Computed values

hexagonal Ni2SbAs (11-20) surface (space group P-6m2), 5.6 Å thick film by r²SCAN (remark: doubtful) -> density of states within about 0.2 eV of the Fermi level 0.665 states/eV per atom